Simulation summary

- HBr-induced splitting of Zr(OH)3-OZr(OH)3 (ZrO2 model cluster) at its Zr–O bond under aqueous conditions, 3 extra explicit H2O, [preassociated etchant] = 1 M, via initial coordination of the entering group to the metal: LC-ωPBE-D3(BJ)/SMD//B3LYP-D4 (remark: this method missed its lab check; the metal has fewer neighbors than in many solids, so may react far more easily than its film; the metal may hold too few waters; ωB97M-V's barriers on metals are below measured ones; forms with a further bridge, which can be much lower, were left out) largest free energy barrier at 25 °C measured from the reactants or any preceding minimum 52.0 kJ mol⁻¹, decadic logarithm of the Eyring–Polanyi rate per bond in s⁻¹ at 25 °C with the pre-formed etchant complex at 1 mol dm⁻³ 3.7
- aqueous Si(GeH3)2(OH)-GeH3 + F⁻ reaction (Si–Ge cleavage, SiGe cluster model), 3 additional explicit H₂O, etchant at 1 mol L⁻¹, associative reaction path: ωB97M-V/C-PCM//B3LYP-D4 (remark: this method missed its lab check; ωB97M-V's barriers for Ge and SiGe are far above those from measured etch rates) largest free energy barrier at 25 °C measured from the reactants or any preceding minimum 35.1 kJ mol⁻¹, log10(k_Eyring/s⁻¹) per bond at 25 °C with 1 mol/L etchant 6.7
- rupture of the Si–N linkage of the SiF2-NH moiety in a ring-shaped silicon nitride model cluster, SiF2NH(SiH2NH)2, by the HF2⁻ ion in water, 3 additional explicit water molecules, 1 M etchant, associative pathway, not the lowest path found: LC-ωPBE-D3(BJ)/SMD//B3LYP-D4 (remark: this method missed its lab check; ωB97M-V's Si-N barriers are far below those from measured etch rates) largest free energy barrier at 25 °C measured from the reactants or any preceding minimum 65.7 kJ mol⁻¹
- aqueous cleavage of the Sn-O bond of Sn(OH)3-OGa(OH)2(H2O) (a cluster model of an oxide of In, Ga, Zn or Sn, such as IGZO or ITO) by OH⁻, explicit solvation by 3 extra waters, 1 molar etchant, hydrolytic mechanism: PBE0-D3(BJ)/SMD//B3LYP-D4 (remark: this method missed its lab check; the metal has fewer neighbors than in many solids, so may react far more easily than its film; the metal may hold too few waters; ωB97M-V's barriers on metals are below measured ones; forms with a further bridge, which can be much lower, were left out) largest free energy barrier at 25 °C measured from the reactants or any preceding minimum 42.5 kJ mol⁻¹, log10(k_Eyring/s⁻¹) per bond at 25 °C with 1 mol/L etchant 5.3
- SiF3–OSi(OH)3 + H3O⁺(aq) (Si–O acid hydrolysis, SiO2 cluster model), 3 additional explicit H₂O, etchant at 1 mol L⁻¹, associative reaction path: PBE0-D3(BJ)/SMD//B3LYP-D4 (remark: this method missed its lab check; probably too high, as the hydronium must stay beside the bond) largest free energy barrier at 25 °C measured from the reactants or any preceding minimum 68.4 kJ mol⁻¹, log10(k_Eyring/s⁻¹) per bond at 25 °C with 1 mol/L etchant 0.8
- Ga–N bond rupture by aqueous HF attack on the [Ga(OH)3–NH2]⁻ cluster used to model GaN in alkali, 3 extra explicit H2O, [etchant] = 1 M, incoming ligand coordinates to the metal first: ωB97M-V/SMD//B3LYP-D4 (remark: this method missed its lab check; the metal has fewer neighbors than in many solids, so may react far more easily than its film; the metal may hold too few waters; ωB97M-V's barriers on metals are below measured ones) largest free energy barrier at 25 °C measured from the reactants or any preceding minimum 18.2 kJ mol⁻¹, log10(k_Eyring/s⁻¹) per bond at 25 °C with 1 mol/L etchant 9.6
- aqueous cleavage of the Si-O bond of SiH(SiH3)2-OH (a cluster model of silicon) by F⁻, 3 additional explicit H₂O, etchant at 1 mol L⁻¹, associative reaction path: ωB97M-V/SMD//B3LYP-D4 (remark: this method missed its lab check) largest free energy barrier at 25 °C measured from the reactants or any preceding minimum 83.5 kJ mol⁻¹, log10(k_Eyring/s⁻¹) per bond at 25 °C with 1 mol/L etchant -1.8, decimal logarithm of the second-order Eyring rate coefficient per bond in dm³ mol⁻¹ s⁻¹ at 25 °C and infinite dilution -1.8
- the aqueous cleavage of the Si-F bond of Si(OH)2F-F by water (helped by HF), 3 further explicit waters, etchant at 1 mol/L, associative path: ωB97M-V/C-PCM//B3LYP-D4 (remark: this method missed its lab check) largest free energy barrier at 25 °C measured from the reactants or any preceding minimum 70.5 kJ mol⁻¹, log10(k_Eyring/s⁻¹) per bond at 25 °C with 1 mol/L etchant 0.4
- the aqueous cleavage of the Si-C bond of Si(OH)3-CH2SiH3 (a cluster model of SiC or SiCO) by acid hydrolysis with H3O⁺, 1 further explicit water, etchant at 1 mol/L, an alternative to the lowest path found, direct path with no adduct: LC-ωPBE-D3(BJ)/SMD//B3LYP-D4 (remark: this method missed its lab check; with so few waters the separated reactants lie too high, so the etchant seems too reactive) largest free energy barrier at 25 °C measured from the reactants or any preceding minimum 151.2 kJ mol⁻¹
- Si-C bond breaking by HF2⁻ in the water-solvated Si(OSiH3)(OH)2-CH3 cluster model of a low-permittivity organosilicate, 3 additional explicit water molecules, 1 M etchant, associative pathway, not the lowest path found: ωB97M-V/C-PCM//B3LYP-D4 (remark: this method missed its lab check) largest free energy barrier at 25 °C measured from the reactants or any preceding minimum 165.4 kJ mol⁻¹
- hydrolysis of the Si–N bond in the silicon nitride cluster model Si(NH2)F2-NHSiH3 by water in aqueous solution, alternative associative route rather than the lowest found, in neat water with 3 additional explicit waters: PBE0-D3(BJ)/SMD//B3LYP-D4 (remark: this method missed its lab check; the vibrations don't confirm a saddle; ωB97M-V's Si-N barriers are far below those from measured etch rates) largest free energy barrier at 25 °C measured from the reactants or any preceding minimum 62.7 kJ mol⁻¹
- aqueous cleavage of the Sn-O bond of Sn(CH3)(OH)2-OSn(OH)2CH3 (a cluster model of a tin-oxo resist) by HF with H3O⁺, extra explicit H2O: 3, etchant: 1 M and pre-associated, path: alternative to the lowest found, first step: metal binds the incoming group: ωB97M-V/SMD//B3LYP-D4 (remark: this method missed its lab check; the metal has fewer neighbors than in many solids, so may react far more easily than its film; the metal may hold too few waters; ωB97M-V's barriers on metals are below measured ones; forms with a further bridge, which can be much lower, were left out) largest free energy barrier at 25 °C measured from the reactants or any preceding minimum 56.1 kJ mol⁻¹
- aqueous cleavage of the Si-O bond of Si(OH)2-O in the ring Si(OH)2O(SiH2O) (a cluster model of strained SiO2) by water (helped by H3PO4), 3 additional explicit H₂O, etchant at 1 mol L⁻¹, associative reaction path: PBE0-D3(BJ)/SMD//B3LYP-D4 (remark: this method missed its lab check) largest free energy barrier at 25 °C measured from the reactants or any preceding minimum 34.5 kJ mol⁻¹, log10(k_Eyring/s⁻¹) per bond at 25 °C with 1 mol/L etchant 6.8
- Si–N bond-breaking reaction between OH⁻ and a cluster mimicking silicon nitride (Si(NH2)2(OH)-N(SiH3)2) under aqueous conditions, 3 additional explicit H₂O, etchant at 1 mol L⁻¹, associative reaction path: ωB97M-V/C-PCM//B3LYP-D4 (remark: this method missed its lab check; ωB97M-V's Si-N barriers are far below those from measured etch rates) largest free energy barrier at 25 °C measured from the reactants or any preceding minimum 59.2 kJ mol⁻¹, log10(k_Eyring/s⁻¹) per bond at 25 °C with 1 mol/L etchant 2.4
- aqueous cleavage of the Si-O bond of Si(CH(CH3)2)(OH)2-OSiH3 (a cluster model of a low-k film or a silane's monolayer) by OH⁻, 3 additional explicit H₂O, etchant at 1 mol L⁻¹, associative reaction path: r2SCAN-D4/SMD//B3LYP-D4 (remark: this method missed its lab check) largest free energy barrier at 25 °C measured from the reactants or any preceding minimum 60.6 kJ mol⁻¹, log10(k_Eyring/s⁻¹) per bond at 25 °C with 1 mol/L etchant 2.2
- the aqueous cleavage of the Ge-Si bond of Ge(SiH3)(OH)2-SiH3 (a cluster model of SiGe) by water (helped by NH3), 3 further explicit waters, etchant at 1 mol/L, associative path: LC-ωPBE-D3(BJ)/SMD//B3LYP-D4 (remark: this method missed its lab check; ωB97M-V's barriers for Ge and SiGe are far above those from measured etch rates) largest free energy barrier at 25 °C measured from the reactants or any preceding minimum 117.7 kJ mol⁻¹, log10(k_Eyring/s⁻¹) per bond at 25 °C with 1 mol/L etchant -7.8